[HSE06] NiAs-type IrSn (P63/mmc), r2SCAN-relaxed structure: ballistic conductance per unit area across the (0001) plane = 0.579 ×10¹⁵ S/m², ballistic conductance per unit area across the (10-10) plane = 0.724 ×10¹⁵ S/m², ballistic conductance per unit area across the (11-20) plane = 0.712 ×10¹⁵ S/m², ballistic conductance per unit area across the (10-11) plane = 0.674 ×10¹⁵ S/m²
[r²SCAN] WSi2 (I4/mmm), C11b structure, in shear on (001) along [100], other stresses relaxed (remark: past the first instability in r2SCAN): d_min(Si–Si) at peak stress (neighbor pairs of the unstrained lattice) = 2.44 Å, maximum Si-Si distance at maximum stress among pairs that are neighbors at zero strain = 2.98 Å, minimum W–Si distance at maximum stress among atoms that are neighbors in the unstrained crystal = 2.49 Å, d_max(W–Si) at peak stress over pairs that are neighbors at zero strain = 2.80 Å
[r2SCAN+rVV10] amorphous HfO2 with 6.7×10¹⁴ OH/cm², reaction O-H* + Hf(NMe2)4 → O-Hf(NMe2)3* + HNMe2 (Hf(NMe2)4 = tetrakis(dimethylamido)hafnium) at a full inhibitor layer of benzenethiol (bound by PhSH + OH* → C6H5S* + H2O; 4.2 per nm²), less one molecule per cell,, in-plane cell area 1.19 nm² (remark: not checked against measurements; a surface atom is drawn up, over an unknown barrier; one patch of a glass that a learned potential made): reaction energy to the adsorbed products, relative to the separated reactants = -0.60 eV
[harmonic transition-state theory on optB88-vdW//rev-vdW-DF2] surface reaction CHNH2_ads → NH2_ads + CH_ads at the Al-terminated (001) surface of θ-CuAl2 (remark: the same calculation in rev-vdW-DF2 missed its lab check on barriers): log₁₀ of the forward rate constant k_f (s⁻¹) at 200 °C = 4.5, log₁₀ of the forward rate constant k_f (s⁻¹) at 300 °C = 6.1, log₁₀ of the forward rate constant k_f (s⁻¹) at 400 °C = 7.3, log10 of the site-normalized backward rate constant in s⁻¹ at unit coverages, 300 °C = -2.9
[rev-vdW-DF2//r2SCAN+rVV10] amorphous WO3 with an OH density of 4.1 nm⁻², as a model of native W oxide, reaction O-H* + MoO2Cl2 → O-MoO2Cl* + HCl at a full inhibitor layer of acetic acid (bound by AcOH + OH* → C2H3O2* + H2O; 3.4 per nm²), in-plane cell area 1.46 nm² (remark: not checked against measurements; an unconfirmed saddle; one patch of a glass that a learned potential made): ΔE‡ relative to the separated reactants = 0.81 eV, E_TS − E_IS, with the adsorbed state as initial state (IS) = 1.53 eV, increase in TS energy caused by the inhibitor, relative to the uninhibited surface, each at its best site = 0.92 eV
[rev-vdW-DF2//r2SCAN+rVV10] amorphous SiO2 with 4.1×10¹⁴ OH/cm², reaction [C2F3O2]* + Mo(CO)6 → [C2F3O2]Mo(CO)5* + CO at a full inhibitor layer of CF3COOH (bound by CF3COOH + OH* → C2O2F3* + H2O; 3.4 per nm²), less one molecule per cell,, in-plane cell area 1.45 nm² (remark: not checked against measurements; an unconfirmed saddle; one patch of a glass that a learned potential made; the slab has a lower form): ΔE‡ relative to the separated reactants = 0.97 eV, E_TS − E_IS, with the adsorbed state as initial state (IS) = 1.46 eV
[r2SCAN ΔSCF on r2SCAN+rVV10 geometries] bare RuAl(110), surface Ru atom (bonded to 6 Al and 4 Ru, and to N of the adsorbate; 0.1 Å above the adsorbate-free surface's top heavy atom) beside intact adsorbed aniline, coverage 1.00 per nm² (remark: its lab check passed, but had no case like this; its calibration, in a metal, may not carry over): Ru 3d5/2 binding energy (referenced to the Fermi level, calibrated to one measured line) = 278.79 eV
[HSE06 on r2SCAN geometries] non-crystalline In–Ga–Zn oxide with [In]:[Ga]:[Zn] = 3:1:2, In atom (bonded to 5 O at 2.01 to 2.15 Å), sample 1, generated by quenching, no defect introduced (remark: such values missed their lab check, which had only other elements; a learned potential made the glass): nuclear quadrupole interaction constant C_Q(¹¹⁵In) = 140 MHz